First-principles data

| Compound | Space group | Case | Theory | Remark | Result | expt. |
|---|---|---|---|---|---|---|
| Fe4Ir7Ni | P-3m1 | - | PBEsol+DMFT | - | maximum PM-phase persistent d-shell moment 1.946 μ_B; largest instantaneous d-shell magnetic moment 2.484 μ_B | - |
| Rh5Cu | P4/mmm | - | PET-OMAD-S (machine-learned potential) | - | enthalpy of formation 0.03 eV/atom | - |
| WAl5 | P6322 | Sb substituting for Al (site 1 of 3), 1 in 30 | r2SCAN+SOC | - | DOS within ~0.4 eV of EF 0.230 states/eV per atom | - |
| (110) FePt5 surface | P4/mmm | 5.8 Å slab | DFT (PBEsol) | - | average nearest-neighbor distance 2.646 angstrom; z_max − z_min of the slab's atomic positions 3.796 angstrom; smallest interatomic separation 2.558 angstrom | - |
| NaCl-type InP | - | Zr incorporated on the In sublattice, 1-in-16 replacement | DFT (PBEsol) | - | DOS within ~0.4 eV of EF 0.448 states/eV per atom | - |
| NbWSSe3 | Pmn21 | - | OFR2 | - | DOS within ~0.4 eV of EF 0.427 states/eV per atom | - |
| Mg3Hf2TiN6 | - | film, in (100) orientation,, with a thickness of about 13 Å, orientation given in the ordered crystal's own axes | DFT (PBEsol) | - | length of lattice vector a 3.119 angstrom; lattice constant b 6.210 angstrom; average nearest-neighbor distance 2.115 angstrom; thickness d from the bottommost to the topmost atom 11.03 angstrom | - |
| (11-20) Mg2CuAl surface | P63/mmc | 10.9 Å slab | EAM (force field) | - | γ_surf 0.75 J/m2 | - |
| TaNbCAs | P-3m1 | Si incorporated on the As sublattice, 1-in-8 replacement | HISS | - | DOS within ~0.4 eV of EF 0.242 states/eV per atom | - |
| (11-20) InGa4As3Sb2 surface | R3m | 6.3 Å slab | HSE06 hybrid DFT | - | E_vac − E_CBM 4.45 eV | - |
| In2Al4As3Sb3 | P3m1 | neutral In vacancy defect (next to 4 As), 48-atom simulation cell, with respect to the elemental phases | DFT (PBEsol) | - | formation enthalpy 3.00 eV | - |
| HfZrS3Se | C2/m | sheet, 5 layers | r2SCAN+D3(BJ) | - | directional harmonic mean hole mass ⟨1/mh*⟩⁻¹ 0.248 m₀ | - |
| Mo2S2SeTe | Pm | freestanding sheet, 1 ML | DFT-LDA | - | calculated smallest valence-to-conduction band gap at the same k-point 1.356 eV | - |
| low cristobalite (SiO2) | - | (101) facet, 8.2 Å slab | r2SCAN+D4 | - | E_vac − E_CBM 2.73 eV | SiO2 (amorphous): electron affinity 0.9 eV (300 K, approximate) |
| face-centered cubic Pd | - | - | LAK | - | DOS within ~0.4 eV of EF 1.759 states/eV per atom | - |
| Mg3Pt12Ag | P4/mmm | Zn incorporated on the Mg sublattice (site 1 of 2), 1-in-6 replacement | r2SCAN meta-GGA | - | length of lattice vector a 3.945 angstrom; lattice parameter c 15.67 angstrom; average of the 12 shortest interatomic distances from the doping site 2.762 angstrom; per-atom volume change ΔV/V0 -0.324 % | - |
| Mg14NbBi | P-6m2 | - | r2SCAN+SOC | - | DOS within ~0.4 eV of EF 0.463 states/eV per atom | - |
| Ta8Ir | I4/mmm | (110) surface, 20.5 Å film | r2SCAN meta-GGA | - | average nearest-neighbor distance 2.789 angstrom; z_max − z_min of the slab's atomic positions 18.22 angstrom; smallest interatomic separation 2.702 angstrom | - |
| (010) Mn6Co5Ga surface | Cmmm | 6.0 Å slab | r2SCAN meta-GGA | - | average nearest-neighbor distance 2.502 angstrom; z_max − z_min of the slab's atomic positions 4.133 angstrom; smallest interatomic separation 2.481 angstrom | - |
| rock-salt ScSe | Fm-3m | B incorporated on the Se sublattice, 1-in-16 replacement | SOGGA11 | doubtful | substitutional energy 1.82 eV | - |
| La4RhIn | C2/c | (001) surface, 11.2 Å film | HSE06 hybrid DFT | doubtful: it includes the strain energy of another functional's geometry | γ_surf 0.82 J/m2 | - |
| (110) ScAu2Si surface | Cmcm | 11.1 Å slab | r2SCAN meta-GGA | - | γ_surf 1.46 J/m2 | - |
| CaPS3 | - | freestanding sheet | DFT (PBEsol) | - | E_vac − E_CBM 3.87 eV | - |
| (001) V5Ru2 surface | C2/m | 13.1 Å slab | HSE06 hybrid DFT | - | electron work function 3.77 eV | - |
| (100) Ba4LaO5 surface | I4 | 4.3 Å slab | r2SCAN meta-GGA | - | average nearest-neighbor distance 2.378 angstrom; z_max − z_min of the slab's atomic positions 3.934 angstrom; smallest interatomic separation 2.073 angstrom | - |
| Cd5Zn3S8 | P3m1 | In substituting for Cd (site 2 of 5), 1 in 15 | SevenNet-l3i5 (machine-learned potential) | - | substitutional energy 0.12 eV | - |
| Mo2AsP | Pmc21 | - | DFT (PBEsol) | - | K0 203 GPa | - |
| Y3Rh2AuZn3 | P31m | neutral Rh vacancy defect, 27-atom simulation cell | v2-sregTM | - | DOS within ~0.4 eV of EF 0.634 states/eV per atom | - |
| Ba2Al | P-62m | Sn substituting for Al (3-fold site), 11.1% Sn | DFT (PBEsol) | - | DOS within ~0.4 eV of EF 1.120 states/eV per atom | - |
| TiWNi2Si2 | P21/m | (100) surface, 12.1 Å film | r2SCAN meta-GGA | - | γ_surf 2.81 J/m2 | - |
| MgCd4S3Te2 | I-4m2 | (100) surface, 4.3 Å film | r2SCAN meta-GGA | - | calculated smallest valence-to-conduction band gap at the same k-point 1.965 eV | - |
| MoSSe | R3m | freestanding sheet, 1 ML | optB88-vdW | doubtful | E_vac − E_CBM 4.72 eV | - |